DFT results

Compound & Space group & System & Method & Surface energy σ [J/m^2] \\
\hline
TiWO$_5$ & Cm & (010) face, 5.7 Å thick film & HSE06 hybrid DFT & 0.68 \\